Calculated properties

compound	space group	system	method	remark	result
solution-phase reaction H₃PO₄ + Sn(OH)₃(NHSnF₃) → SnF₃(OP(O)(OH)₂) + Sn(OH)₃(NH₂) (solvent: water)	-	1 M in pure H2O, no dissociation, no explicit solvent waters	r2SCAN-D4/SMD//B3LYP-D4	checked against only a few measurements	free energy of reaction ΔGr (T = 25 °C) 8.6 kJ mol⁻¹
beta-silicon nitride	P6₃/m	oxygen in an interstitial position next to a phosphorus-for-silicon substitution, net magnetization 0 μB (q = +1), 1 μB (q = 0), metastable geometry for q = 0	DD-r2SCAN	the pair isn't bound at some charges; the carrier changes its orbital on the way; such barriers missed their lab check, and real ones can be far lower	classical hole capture barrier at charge 0 from the configuration coordinate diagram 1.27 eV; Marcus barrier for hole capture in charge state 0 1.17 eV
amorphous Al₂O₃ film on a β-Ga₂O₃(2̄01) substrate	-	O atom (bonded to 3 Al at 1.74 to 1.99 Å; 2.0 Å from the defect's centre; 4.1 Å into the amorphous Al2O3 from the interface) at an O vacancy (charge +2; 2.6 Å into the amorphous Al2O3 from the interface) in a stack	HSE06 ΔSCF	atoms' shifts narrowly missed their lab check; one small model of the interface; the glass has partly ordered; includes a wider rearrangement of the stack; includes this model's interface dipole	O 1s core-level shift relative to the mean line in defect-free β-Ga₂O₃ 0.80 eV
bare Al(111)	-	ordered monolayer of the thiol C6H5F9S (R-SH → RS* + ½ H2, R = 1H,1H,2H,2H-perfluorohexyl)	r2SCAN+rVV10 on rev-vdW-DF2 geometries	this kind of calculation missed its lab check	most stable coverage by energy per molecule (among 2.42, 2.9 and 3.63) 3.63 molecules/nm²